- Si4CGe3 (11-20) surface [P3m1, No. 156], 5.5 Å thick film: r2SCAN+rVV10 (remark: doubtful: it includes the strain energy of another functional's geometry) E_surf 0.91 J/m²
- Mg3Ag2Ga4Al2 (0001) surface [P-3m1, No. 164], 12.2 Å thick film: r²SCAN E_surf 0.77 J/m²
- UBC [Cmcm], (100) surface, 9.0 Å film: PBEsol+SOC (remark: doubtful: it includes the strain energy of another functional's geometry) E_surf 2.94 J/m²
- SrLa4 [I4/mmm], (110) surface, 7.8 Å film: PBEsol E_surf 0.68 J/m²